DFT results

At the r²SCAN+rVV10 level, palladium(II) fluoride (PdF₂) (#14) shows a Pd 4d electron count per atom (filled states) of 8.4, an occupied Pd 4d band center relative to the valence band maximum of -1.61 eV, a F 2p electron count per atom (filled states) of 5.5 and an occupied F 2p band center relative to the valence band maximum of -5.20 eV. At the r²SCAN + SOC level, ZnHgSe₂ (#122) shows a SOC-induced split-off energy of the valence band of 0.30 eV, a spin splitting of the valence band of 0.00 meV, a linear-in-k valence-band spin-splitting parameter of 0.18 eV Å and a conduction-electron spin splitting of 0.00 meV. According to r²SCAN+U, Rh₄Cu₃YO₁₂ (#204) has a calculated width of the forbidden gap in the insulating spin sub-band of 1.19 eV. According to r²SCAN+rVV10, C₁₀H₈Cl₄N₂Zn (#2) has a valence-band separation Ev1 − Ev2 of 0.07 eV. At the r²SCAN level, InMg₂Ba₃ (#65) shows a ħω_p of 3.18 eV, an rms band velocity at the Fermi level of 4.59 ×10⁵ m/s, a ρ0 × λ of 23.6 ×10⁻¹⁶ Ω m², a lowest plasma frequency ωp of 2.91 eV, a maximum Drude plasma frequency of 3.56 eV and an electrical resistivity times electron mean free path (ρ·λ) for transport along the best axis of 19.6 ×10⁻¹⁶ Ω m². At the r²SCAN level, PtRu₅ (#189) shows a Ru 4d PDOS at EF (states/eV/Ru atom) of 0.73 and a Pt 5d PDOS at EF (states/eV/Pt atom) of 0.46. According to r²SCAN, Zn₉Pt₂Sc₃ (#71) has an average atomic basin volume of scandium from Bader analysis of 12.0 Å^3, an average atomic basin volume of platinum from Bader analysis of 23.2 Å^3 and an average atomic basin volume of zinc from Bader analysis of 15.8 Å^3. At the r²SCAN level, Ir₂RuW (#63) shows a ħω_p of 4.80 eV, an rms band velocity at the Fermi level of 5.72 ×10⁵ m/s, a ρ0 × λ of 13.2 ×10⁻¹⁶ Ω m², a lowest plasma frequency ωp of 4.64 eV, a maximum Drude plasma frequency of 5.10 eV and an electrical resistivity times electron mean free path (ρ·λ) for transport along the best axis of 11.1 ×10⁻¹⁶ Ω m². At the r²SCAN+rVV10 level, ZnBa₂TeS₅ (#36) shows a rate of change of the band gap with pressure of 10.8 meV/GPa, a calculated band gap volume deformation potential of -0.53 eV, a calculated slope of the minimum direct gap vs. ln(V/V0) of -0.36 eV and a K of 48.8 GPa. At the r²SCAN+rVV10 level, SnPdSe₄ (#12) shows a bulk elastic modulus of 44 GPa. At the r²SCAN level, ZnPtNi₂ (#139) shows an ε2^inter(0.5 eV) of 76, an ε2^inter(0.75 eV) of 52, an ε2^inter(1 eV) of 40, an ε2^inter(1.25 eV) of 39, an ε2^inter(1.5 eV) of 36 and an ε2^inter(2 eV) of 22. At the r²SCAN level, MnNi2RhN (P4/mmm) shows a Mn 3d electron count per atom (filled states) of 5.4, a manganese 3d band centre (filled states only, Fermi level at zero) of -2.89 eV, a Ni 3d electron count per atom (filled states) of 8.7, a nickel 3d band centre (filled states only, Fermi level at zero) of -2.01 eV, a Rh 4d electron count per atom (filled states) of 8.5 and a rhodium 4d band centre (filled states only, Fermi level at zero) of -2.15 eV. According to r²SCAN, Al₆Fe₅Cr (#65) has a density of states at the Fermi level of 0.50 per eV per atom. At the r²SCAN+U shifted to the HSE06 gap level, FeBiCa₂O₆ (#12) shows a calculated absorption threshold measured from the band-gap energy of 0.42 eV, a direct absorption edge (α = 10 μm⁻¹) of 3.15 eV, a direct contribution to the absorption coefficient at 589 nm of 0.00 per μm and an ideal solar conversion efficiency of a 0.5 micron thick PV cell without phonon-assisted absorption of 9.5 %. According to r²SCAN, magnesium orthotitanate (Mg₂TiO₄) (#55) has a hull distance of 67 meV atom⁻¹, a cohesion energy of 5.88 eV/atom and a density of 3.74 g/cc. In the lab, Mg2TiO4 (spinel, Fd-3m) shows a density of 3.53 g/cm³ (X-ray density). At the r²SCAN level, PdIrSc₂ (#123) shows an average atomic basin volume of scandium from Bader analysis of 10.1 Å^3, an average atomic basin volume of iridium from Bader analysis of 25.0 Å^3 and an average atomic basin volume of palladium from Bader analysis of 23.5 Å^3.